{"formula": "wurtzite GaN", "sg": "P63mc", "case": "O on N's site next to a vacancy of N, charge +1, spin 1/2, about Cs symmetry, nucleus: Ga with 3 N at 1.94 to 1.98 Å, 2.91 Å from the atom with the most spin", "xc": "PBEsol on HSE06 geometries", "⁶⁹Ga quadrupole coupling constant [MHz]": 33.0, "local spin population from Voronoi analysis [electrons]": 0.057}